Simulation summary

compound; space group; observed; theory; isotropic shear modulus [GPa]; isotropic Young's modulus [GPa]; isotropic Poisson's ratio; elastic constant C11 [GPa]; elastic constant C12 [GPa]; elastic constant C13 [GPa]
L12 ZrRh3; Pm-3m; -; r²SCAN+D4; 124; 316; 0.277; 353; 177; 177
L12 Cu3Au; -; "C11 190.7 GPa (single crystal), C12 138.3 GPa (single crystal); Cu3Au (fcc, Fm-3m): Young's modulus 114.74 GPa (polycrystal)"; PBE; 45.9; 124; 0.354; 178; 124; 124